Computed values

DFT-r2SCAN run on α-quartz SiO2 (P3221), F on O's site, net spin 0 μB at charge +1 and 1 μB at charge 0 (remark: one charge is never the lowest (negative U); from an extrapolated curve; such values missed their lab check) finished: relaxation energy (charge 0, from the geometry of charge +1) = 3.90 eV